First-principles data

compound & functional & remark & result \\
\hline
BaWO$_{4}$ (001) (I4$_{1}$/a) grown on NaCl (100) (Fm$\bar{3}$m) & r²SCAN+rVV10 & - & work of separation 0.607 J/m²; shortest distance across 2.30 Å; interface dipole 0.245 eV \\
CuMnAs (001) (P4/nmm) grown on NiO (100) (Fm$\bar{3}$m) & r²SCAN+rVV10 & this method failed a lab check: work of separation & work of separation 1.68 J/m² \\
Cd$_{2}$GeAs$_{4}$ (100) (Pnma) grown on ZnS (10$\bar{1}$0) (P6$_{3}$mc) [4H polytype] & r²SCAN+rVV10 & - & work of separation 0.999 J/m²; shortest distance across 2.44 Å; interface dipole -0.324 eV \\
Cu (110) (Fm$\bar{3}$m) grown on La$_{2}$SiO$_{5}$ (100) (P2$_{1}$/c) & r²SCAN+rVV10 & this method failed a lab check: work of separation & work of separation 1.11 J/m² \\
RhTe (10$\bar{1}$0) (P6$_{3}$/mmc) grown on BaTiO$_{3}$ (11$\bar{2}$0) (R3m) & r²SCAN+rVV10 & this method failed a lab check: work of separation & work of separation 0.548 J/m² \\
KHgF$_{3}$ (100) (Pm$\bar{3}$m) grown on CsH (100) (Fm$\bar{3}$m) & r²SCAN+rVV10 & - & work of separation 2.06 J/m²; shortest distance across 1.69 Å; interface dipole 2.82 eV \\
CuAlO$_{2}$ (10$\bar{1}$0) (P6$_{3}$/mmc) grown on Si (110) (Fd$\bar{3}$m) & r²SCAN+rVV10 & - & work of separation 1.12 J/m²; shortest distance across 1.77 Å; interface dipole -0.639 eV \\
Hf$_{3}$AlN (001) (Cmcm) grown on Sr$_{3}$P$_{4}$ (110) (Fdd2) & r²SCAN+rVV10 & this method failed a lab check: work of separation & work of separation 2.17 J/m² \\